Calculated properties

When La5Si3 (No. 140) is calculated with PBE0, the spin moment of La is 0.00 μB.

When dhcp La (No. 194) is calculated with LAK, the spin moment of La is 0.48 μB.

We ran PBE+D3 on C15 Ru2La and found that its spin moment of La is 0.00 μB and its spin moment of Ru is 0.00 μB.

We ran revPBE+D3 on La5Ge3 (No. 193) and found that its spin moment of La is 0.00 μB.